Calculated properties

| compound | space group | case | method | result |
|---|---|---|---|---|
| niobium indium gallium carbide (Nb4InGaC2) | P-6m2, No. 187 | - | PET-MAD-S 1.6 (machine-learned potential) | bulk modulus B 149 GPa |
| lead carbide (Pb2C) | Fm-3m, No. 225 | - | HSE | calculated band-gap energy 0.00 eV |
| palladium germanide (Pd5Ge) | Cmme, No. 67 | - | GGA-PBEsol | mean atomic volume 14.5 Å^3/atom |
| InAl2As2Sb | Cm | on the lattice of InAl2P2Sb | r²SCAN | transverse sound velocity vt of the polycrystalline aggregate 2.683 km/s; Debye temperature from elastic wave velocities 306.4 K |